{"compound": "tetragonal Cs4CaPbSn2Br12", "space_group": "I4/mmm, tetragonal", "method": "PET-OMAD-S (machine-learned potential)", "remark": "doubtful: the cell and its end members may not have kept one structure", "alloy formation enthalpy from the P4/mmm parent compounds Cs2PbSnBr6 and Cs2CaSnBr6 [meV/atom]": 2.628}